At the G0W0@ωB97X-D3(BJ)//ωB97X-D3(BJ) level, gaseous As(NHMe)3 (name: tris(methylamino)arsine) (remark: not checked against measurements) shows an E_B of occupied level 16 (numbered from the HOMO, degenerate levels grouped) of 21.4 eV, an E_B of occupied level 17 (numbered from the HOMO, degenerate levels grouped) of 22.1 eV, an E_B of occupied level 18 (numbered from the HOMO, degenerate levels grouped) of 26.7 eV and an E_B of occupied level 19 (numbered from the HOMO, degenerate levels grouped) of 27.7 eV.